DFT results

WC gives La2CF2 [P-3m1] (remark: doubtful: it includes the strain energy of another functional's geometry) a ΔHf of -2.38 eV per atom.